Computed values

Calculations on Pd8AuBi2 (C2/m) with DFT-r2SCAN yield a mean Pd Bader volume of 16.4 Å3, a mean Au Bader volume of 18.2 Å3 and a mean Bi Bader volume of 19.4 Å3.
Calculations on tetragonal MgMn2AuN (P4/mmm, no. 123) with DFT-r2SCAN yield a mean Mg Bader volume of 5.2 Å3, a mean Mn Bader volume of 11.6 Å3, a mean Au Bader volume of 28.3 Å3 and a mean N Bader volume of 12.4 Å3.
With DFT-r2SCAN, we obtain for cubic LiRa4Sb3O12 (Im-3m, no. 229) a mean Li Bader volume of 3.6 Å3, a mean Ra Bader volume of 24.4 Å3, a mean Sb Bader volume of 9.3 Å3 and a mean O Bader volume of 13.7 Å3.
With r²SCAN+rVV10, we obtain for orthorhombic Ba3CaSb2 (Immm, no. 71) a mean Ba Bader volume of 34.2 Å3, a mean Ca Bader volume of 23.1 Å3 and a mean Sb Bader volume of 58.0 Å3.
Calculations on jalpaite (Ag3CuS2) with DFT-r2SCAN yield a mean Ag Bader volume of 18.2 Å3, a mean Cu Bader volume of 14.6 Å3 and a mean S Bader volume of 20.4 Å3.
Calculations on monoclinic C12H12CuN10O2 (P21/c, no. 14) with r²SCAN+rVV10 yield a mean Cu Bader volume of 9.7 Å3, a mean C Bader volume of 9.8 Å3, a mean O Bader volume of 18.4 Å3, a mean N Bader volume of 12.7 Å3 and a mean H Bader volume of 4.7 Å3.
Calculations on KCu2TcBr8 (P-1) with r²SCAN+U+rVV10 yield a mean K Bader volume of 22.6 Å3, a mean Cu Bader volume of 14.6 Å3, a mean Tc Bader volume of 13.9 Å3 and a mean Br Bader volume of 34.0 Å3.
Calculations on orthorhombic Ir5CuZn6 (Cmmm, no. 65) with DFT-r2SCAN yield a mean Ir Bader volume of 17.9 Å3, a mean Cu Bader volume of 11.8 Å3 and a mean Zn Bader volume of 9.9 Å3.
Calculations on monoclinic Ra5SrS6 (C2/m, no. 12) with r²SCAN+rVV10 yield a mean Ra Bader volume of 32.0 Å3, a mean Sr Bader volume of 20.6 Å3 and a mean S Bader volume of 38.4 Å3.
Calculations on tetragonal SrMg11 (I41/amd, no. 141) with DFT-r2SCAN yield a mean Sr Bader volume of 24.5 Å3 and a mean Mg Bader volume of 24.2 Å3.
With r²SCAN+U, we obtain for monoclinic La2MnO6 (C2/c, no. 15) a mean La Bader volume of 18.5 Å3, a mean Mn Bader volume of 7.1 Å3 and a mean O Bader volume of 14.0 Å3.
With DFT-r2SCAN, we obtain for tetragonal SrPtSnGe2 (I4mm, no. 107) a mean Sr Bader volume of 19.4 Å3, a mean Pt Bader volume of 26.1 Å3, a mean Sn Bader volume of 25.9 Å3 and a mean Ge Bader volume of 20.8 Å3.
With r²SCAN+U, we obtain for triclinic Mn3(P2O7)2 (P-1, no. 2) a mean Mn Bader volume of 10.3 Å3, a mean P Bader volume of 2.8 Å3 and a mean O Bader volume of 15.6 Å3.
Calculations on triclinic Sr5Ti2N6 (P-1, no. 2) with DFT-r2SCAN yield a mean Sr Bader volume of 18.7 Å3, a mean Ti Bader volume of 8.8 Å3 and a mean N Bader volume of 19.4 Å3.
With DFT-r2SCAN, we obtain for Rh5Al (Cmmm) a mean Rh Bader volume of 15.4 Å3 and a mean Al Bader volume of 5.3 Å3.
Calculations on trigonal Ti8Al2C3N3 (P-3m1, no. 164) with DFT-r2SCAN yield a mean Ti Bader volume of 8.9 Å3, a mean Al Bader volume of 21.7 Å3, a mean C Bader volume of 12.4 Å3 and a mean N Bader volume of 11.5 Å3.